Computed values

cubic SrZrO3 in Pm-3m / GLLB-SC / mean electron effective mass 0.61 electron masses
Bi4NO4Cl in C2/m / PBEsol / mean electron effective mass 0.30 electron masses
SnSiO₄ in C2, +1% uniaxial strain along [001] / PBE / mean electron effective mass 0.66 electron masses
cubic perovskite CdCsF₃ / PBE / mean electron effective mass 0.39 electron masses